tetragonal Co4CuFeSc2C2 (I4/mmm, no. 139) by SevenNet-l3i5 (machine-learned potential) (remark: doubtful: the cell and its end members may not have kept one structure) => excess enthalpy over a mechanical mixture of P4/mmm ScFeCo2C and P4/mmm ScCuCo2C 2.892 meV per atom